Simulation summary

non-crystalline In-Zn oxide of metal composition In:Zn = 5:1, In atom (bonded to 5 O; to 6 O without the defect; 3.43 Å from the defect) at an O vacancy (charge +2; the missing O was bonded to 4 In; nearest metals In at 2.3 Å, In at 2.7 Å, In at 2.7 Å, In at 2.8 Å and In at 3.4 Å) / r²SCAN (remark: not checked against measurements; a learned potential made the glass; without the cell's charged background, about 0.2 eV higher per unit of positive charge; with the core hole its sign may differ) / initial-state contribution to the In 1s binding energy shift from the average over In atoms in the defect-free film: 0.28 eV / In 1s binding energy shift in the initial-state approximation, relative to the same atom without the defect: 0.12 eV